When an interstitial H atom (Hᵢ) in alpha-aluminum oxide [R3̄c] (charge 0, spin 1/2, about S6 symmetry, nucleus: Al with 6 O at 1.89 to 1.97 Å and 1 H at 1.93 Å, 1.93 Å from the atom with the most spin, mean of 2 alike) is calculated with HSE06 (remark: this charge is never the stable one; the isotropic part lacks core polarization), the ²⁷Al isotropic hyperfine coupling constant is -27.1 MHz and the ²⁷Al anisotropic hyperfine constant b (A∥ = a + 2b) is 2.91 MHz.